{"compound": "cluster of 2 Mo atoms on the clean (100) surface of distorted cubic TaN", "method": "DFT-PBEsol", "remark": "a soft, vacancy-free slab, unlike the real crystal; the same calculation in r2SCAN+rVV10 missed its lab check; reactions weren't searched for, so a lower one may exist", "energy difference E(surface bonds broken) − E(lowest intact form) [eV]": -0.27}
{"compound": "reaction MoOCl4* + SiCl3* → MoOCl3* + SiCl4* on the Si-terminated tetragonal MoSi2(112) surface", "method": "harmonic transition-state theory on r2SCAN+rVV10//rev-vdW-DF2", "remark": "the same calculation in rev-vdW-DF2 missed its lab check on barriers; a lower path, on which other bonds change too, may exist; a much lower path may exist; further bonds break past the saddle", "common logarithm of the rate constant of the back reaction in s⁻¹ per site, at 300 °C and unit coverages": -6.8}
{"compound": "adsorbate-free Ru (0001) facet", "system": "As atom (bonded to 3 H, and to Ru of the surface) of intact adsorbed AsH3, adsorbed at a surface density of 0.99 × 10¹⁴ per cm²", "method": "r2SCAN on r2SCAN+rVV10 geometries", "remark": "at best metastable, as a reacted form is lower", "Bader atomic charge q(As) in the electronic ground state [e]": 0.79, "final-state partial charge on As from Bader analysis, including the charge of the core hole [e]": 0.46, "adsorbate's uptake of Bader electrons in response to core ionisation (overstates the charge transfer)": 0.74}
{"compound": "β-Si3N4(0001) surface terminated with 6.0 F and 6.0 NH per nm²", "system": "ligand transfer F* + BCl3 → Cl* + BFCl2, which hands Cl to a top Si atom (originally bonded to 3 N and 1 F), A = 1.50 nm² per surface cell", "method": "transition-state theory on rev-vdW-DF2//r2SCAN+rVV10", "remark": "r2SCAN+rVV10 missed its lab check on barriers", "lg(r/s⁻¹) per free surface site at 150 °C, starting from the gas at a pressure of 1 Torr": -14.2, "lg(r/s⁻¹) per free surface site at 250 °C, starting from the gas at a pressure of 1 Torr": -11.3, "lg(r/s⁻¹) per free surface site at 350 °C, starting from the gas at a pressure of 1 Torr": -9.3, "log10(k/s⁻¹) from the adsorbed state at 150 °C": -6.5, "log10(k/s⁻¹) from the adsorbed state at 250 °C": -3.1, "log10(k/s⁻¹) from the adsorbed state at 350 °C": -0.8}
{"compound": "Cl atom loss from gaseous ScCl3(PH3) to form ScCl2(PH3)", "method": "ωB97M-V//ωB97X-D3(BJ)", "remark": "not checked against measurements; unsure, as CCSD(T) disagrees", "0 K bond dissociation energy [eV]": 5.15}
{"compound": "one Fe atom on a substrate-free 1T-ZrS2 single layer with an isolated S vacancy in the upper atomic plane of S", "method": "r2SCAN+rVV10", "remark": "this method missed its lab check", "binding energy at the global-minimum site with respect to the free atom, positive if bound [eV]": 4.09, "penetration transition-state energy vs. free atom [eV]": -2.09, "energy relative to bulk Fe at its deepest site [eV]": 0.79, "energy of the penetration transition state referenced to bulk Fe [eV]": 2.80, "relative energy of the deepest site (zero: adatom on pristine sheet) [eV]": -0.12, "transition-state energy of through-layer migration, adatom on the pristine layer as reference [eV]": 1.88}
{"compound": "interstitial O in amorphous Ga-Zn oxide (Ga:Zn = 5:1)", "system": "at a site where it rests at charge 0 as a peroxide ion, with O bonded to Ga at 1.82 Å, and O bonded to Zn at 1.92 Å, Ga at 1.92 Å", "method": "DFT-r2SCAN", "remark": "a learned potential made the glass; not checked against measurements, and a related check on crystals missed; a single hole may be bound too weakly; one site in one model", "charge-state transition level (0/-) under the CBM [eV]": 1.65, "charge-state transition level (-/2-) under the CBM [eV]": 1.45, "charge-state transition level (0/-) referenced to the VBM [eV]": 0.61, "charge-state transition level (-/2-) referenced to the VBM [eV]": 0.81}
{"compound": "clean AlN(000-1)-2×2 with Al adatoms", "system": "neutral In atom on Al's site, 1.00 nm² cell", "method": "RPBE//r2SCAN+rVV10", "remark": "r2SCAN+rVV10 missed its lab check", "segregation energy from the sixth atomic layer to an adatom's place (negative if favourable) [eV]": -1.80, "E_seg(6→2), negative = favourable [eV]": -1.22, "segregation energy from layer 6 to layer 4, negative if favorable [eV]": -0.05}
{"compound": "oxygen interstitial impurity at the Σ75 asymmetric boundary in bcc molybdenum ((3 -4 0)/(2 -11 10), 52.2° misorientation)", "system": "142 sites prescreened with a machine-learned potential, this one at rank 135 from the most stable, 0.67 solute atoms per square nanometre", "method": "DFT-PBEsol", "remark": "not checked against measurements", "impurity segregation energy from the most stable site in the molybdenum bulk (negative if the impurity is bound) [eV]": -0.08}
{"compound": "CH3C(O)CHC(CH2)O ligand transfer from adsorbed Ni(CH3C(O)CHC(CH2)O)(acac) to the Ni(111) surface leaving adsorbed Ni(acac)", "system": "acac: acetylacetonate", "method": "harmonic transition-state theory on r2SCAN+rVV10//rev-vdW-DF2", "remark": "the same calculation in rev-vdW-DF2 missed its lab check on barriers", "common logarithm of the rate constant of the back reaction in s⁻¹ per site, at 300 °C and unit coverages": 9.3}
{"compound": "monoclinic HfO2", "space_group": "P2_1/c", "system": "complex of the H interstitial and a C atom occupying an O lattice site, charge +3, at a 3-fold site of O, C1 symmetry, local vibrational mode: the 4th highest of 5", "method": "DFT-r2SCAN", "remark": "its lab check passed, but had no case like this", "¹²C→¹³C isotope shift of the harmonic frequency for the defect's C atom [cm-1]": -21.9, "Δω_harm (¹⁶O → ¹⁸O at an O site 1.43 Å from the defect C) [cm-1]": -13.7}
{"compound": "gas-phase reaction e + SnClI2 → SnI2⁺ + Cl + 2e with rearrangement of the fragment ion", "method": "r2SCAN-D4//ωB97X-D3(BJ)", "remark": "not checked against measurements", "thermodynamic threshold energy at 0 K [eV]": 10.92}
{"compound": "otherwise H-covered Si(001)-2×1", "system": "reaction SiH2Cl* + H* → SiH2* + HCl(g) (elimination from an adsorbed fragment; the group's Cl leaves with the other site's H) at the two atoms of one dimer (Ge-SiH2Cl and Ge-H), 2.36 nm² cell", "method": "ωB97M-V//r2SCAN+rVV10", "remark": "not checked against measurements; the path's product lies well above the lowest", "energy of reaction to the separated products [eV]": 2.97, "reaction energy, final state = products on the surface before desorption [eV]": 2.72, "energy required to desorb the gaseous product [eV]": 0.25}
{"compound": "Ni3Sn", "space_group": "P6_3/mmc", "system": "relaxed using the r2SCAN functional", "method": "LAK + Boltzmann transport with a constant relaxation time", "remark": "the same calculation in r2SCAN missed its lab check on Hall coefficients for a constant mean free path; the mean Hall coefficient's sign depends on the scattering that is assumed; so anisotropic that a polycrystal's value can lie far from the mean", "low-field ordinary Hall constant at 295 K for a field applied along the a direction (positive if hole-like) [×10⁻¹⁰ m³/C]": 0.240, "ordinary part of the weak-field Hall coefficient at 295 K for H//c (RH < 0 if electron-like) [×10⁻¹⁰ m³/C]": -1.45, "orientation-averaged normal Hall coefficient at 295 K (low field, negative for n-type conduction) [×10⁻¹⁰ m³/C]": -0.323}
{"compound": "SF6 adsorbed on bare GaN(10-10)", "system": "coverage 1.01 per nm², intact", "method": "r2SCAN+rVV10", "remark": "at best metastable, as a reacted form is lower in r2SCAN+rVV10", "minimum non-bonding separation of adsorbate F from surface Ga [Å]": 2.51, "largest S-F bond length change upon adsorption [Å]": 0.033}
{"compound": "non-crystalline In–Ga–Zn oxide with [In]:[Ga]:[Zn] = 2:1:2", "system": "O atom (bonded to 2 In, 1 Ga and 1 Zn at 2.02 to 2.12 Å), sample 2, generated by quenching, no defect introduced", "method": "HSE06 on r2SCAN geometries", "remark": "such values missed their lab check; a learned potential made the glass", "¹⁷O quadrupole coupling C_Q (eQV_zz/h) [MHz]": -1.28}
{"compound": "gas-phase dissociative electron attachment e⁻ + SnCl3(NEt2) → SnCl2(NEt2)⁻ + Cl", "method": "r2SCAN-D4//ωB97X-D3(BJ)", "remark": "not checked against measurements", "thermodynamic threshold energy at 0 K [eV]": 0.30}
{"compound": "As2Se3", "space_group": "C2/m", "system": "interstitial Zn, with the pure elements as reservoirs", "method": "r2SCAN+rVV10 with HSE06 band edges", "remark": "a lower state may be missing; not checked against measurements", "energy of defect formation with the Fermi level at the gap centre [eV]": -0.20, "lowest-formation-energy charge state at midgap [e]": 0.00}
{"compound": "zinc-blende-type GaN alloyed with Si, with cation-site fractions of 6.25% Si and 2.08% compensating vacancies", "system": "zero external stress, random alloy modelled by one Ga44Si3N48 SQS", "method": "HSE06 on r2SCAN+rVV10 geometries", "remark": "not checked against measurements", "ΔE_VBM with respect to the wurtzite phase (aligned at anion sites) [eV]": -0.20, "ΔEc relative to wurtzite (anion-aligned) [eV]": -0.18}
{"compound": "indium gallium oxide (amorphous, 1 In per 1 Ga)", "system": "O atom (bonded to 3 Ga; 2.82 Å from the defect) at interstitial H (charge -1; as a hydroxyl; nearest metals Ga at 2.4 Å, Ga at 2.4 Å, Ga at 2.6 Å, In at 2.9 Å and In at 3.1 Å)", "method": "DFT-r2SCAN", "remark": "not checked against measurements; a learned potential made the glass; it may ionize in a larger cell; metals trap two of the electrons, and in HSE06 such forms are almost never as stable as charge +1; includes a lasting rearrangement of the glass; without the cell's charged background, about 0.2 eV higher per unit of positive charge; with the core hole its sign may differ", "O 1s binding energy shift in the initial-state approximation, relative to the O mean in the pristine film [eV]": -0.06, "O 1s binding energy shift without final-state effects, relative to the same atom in the absence of the defect [eV]": -0.42}
{"compound": "the third intermediate in the aqueous cleavage of the Si-O bond of Si(OSiH3)2(OH)-OSiH3 (a cluster model of SiO2) by water", "system": "3 further explicit waters, in pure water, associative path; at this point: adduct", "method": "B3LYP-D4/C-PCM", "Si–O(leaving group) distance [Å]": 2.017}
{"compound": "reaction HCN(a) → CN(a) + H(a) on Al-terminated γ-TiAl(110)", "method": "r2SCAN+rVV10//rev-vdW-DF2", "remark": "not checked against measurements; the slab's lower magnetic state isn't used", "ΔE of reaction with adsorbates at infinite separation [eV]": 0.10}
{"compound": "gaseous Cu(NEt2)", "system": "name: (diethylamido)copper", "method": "ωB97M-V//ωB97X-D3(BJ)", "N(2p) character of the hole left by vertical ionisation [%]": 70, "H(1s) character of the hole left by vertical ionisation [%]": 16, "Cu(3d) character of the hole left by vertical ionisation [%]": 6, "hole-orbital RMS radius (vertical ionisation) [Å]": 1.6}
{"compound": "the gas-phase ligand exchange SiH2Cl2 + Al(CH3)3 → SiH2ClCH3 + Al(CH3)2Cl", "method": "PBE0-D3(BJ)//ωB97X-D3(BJ)", "remark": "not checked against measurements", "activation enthalpy at 298 K relative to the separated reactants on the singlet surface [kJ/mol]": 46.8}
{"compound": "α-quartz SiO2(10-10) with 7.6 vicinal silanols per nm²", "system": "etch step (*O)3SiF + HF(g) + H2O(g) → (*O)2SiF2 + *OH + H2O(g) (HF breaking the Si-O back bond, with H2O as the proton's relay), A = 1.31 nm² per surface cell", "method": "rev-vdW-DF2//r2SCAN+rVV10", "remark": "not checked against measurements; the reference surface relaxed to a lower form", "pre-reaction coadsorption energy of both molecules, negative when bound [eV]": -1.36, "reaction energy ΔE = E(separated products) − E(separated reactants) [eV]": 0.20, "ΔE (separated reactants → separated products, best site) [eV]": -0.31, "energy of the adsorbed products relative to the separated reactants, before desorption [eV]": -0.26}
{"compound": "gas-phase CH3CH2I oxidative addition at the iridium center of [Ir(acac)(CO)2] affording [Ir(C2H5)(acac)I(CO)2]", "system": "acac: acetylacetonate", "method": "ωB97M-V//ωB97X-D3(BJ)", "remark": "this method missed its lab check on transition metals' reaction enthalpies; the path may end in a higher isomer of the product", "enthalpy of reaction at 298 K [kJ/mol]": -75.2, "free enthalpy of reaction ΔrG at 100 °C and 1 bar [kJ/mol]": -5.8, "free enthalpy of reaction ΔrG at 200 °C and 1 bar [kJ/mol]": 13.8, "free enthalpy of reaction ΔrG at 300 °C and 1 bar [kJ/mol]": 33.3, "free enthalpy of reaction ΔrG at 400 °C and 1 bar [kJ/mol]": 52.7}
{"compound": "gaseous Al(NEt2)", "system": "name: (diethylamido)aluminium", "method": "PBE0-D3(BJ)//ωB97X-D3(BJ)", "vertical ionization energy [eV]": 7.71}
{"compound": "non-crystalline InGaZnO4", "system": "O atom (bonded to 3 In; 2.85 Å from the defect) at an O vacancy holding two H (charge 0; as two H on metals; the missing O was bonded to 1 In, 1 Ga and 1 Zn; nearest metals Ga at 1.9 Å, Zn at 2.3 Å, In at 2.5 Å, Ga at 2.8 Å and Ga at 3.1 Å)", "method": "DFT-r2SCAN", "remark": "not checked against measurements; a learned potential made the glass; includes a lasting rearrangement of the glass; with the core hole its sign may differ", "O 1s binding energy shift in the initial-state approximation, relative to the O mean in the pristine film [eV]": -0.47, "O 1s binding energy shift without final-state effects, relative to the same atom in the absence of the defect [eV]": 0.06}
{"compound": "fluorite CoSi2 Σ11 (113)[1-10] STGB containing S substituted for Co", "system": "solute coverage 1.07 atoms/nm²", "method": "PBEsol + Landauer transport", "remark": "the same calculation in r2SCAN missed its lab check on pure metals' clean boundaries; may not be converged", "ΔRA relative to the clean boundary [fΩ m²]": 0.16, "specific resistance [fΩ m²]": 2.04, "⟨R⟩, average electron reflection probability [%]": 62.3, "areal Landauer conductance [×10¹⁵ S/m²]": 0.3059}
{"compound": "the gas-phase dissociative electron attachment e⁻ + CHBrI2 → CHI2 + Br⁻", "method": "r2SCAN-D4//ωB97X-D3(BJ)", "remark": "not checked against measurements", "thermodynamic threshold energy at 0 K [eV]": -0.99}
{"compound": "gas-phase reaction WCl(NH2)5 → W(NH2)5 + Cl", "method": "CCSD(T)//PBE0-D3(BJ)", "bond strength as the dissociation enthalpy at T = 298 K [kJ/mol]": 266.7}
{"compound": "osbornite (TiN)", "system": "H interstitial, ground-state configuration along the migration path", "method": "RPBE", "remark": "a rival form or path lies close; not checked against measurements", "isotropic elastic dipole (positive for lattice expansion) [eV]": 4.9}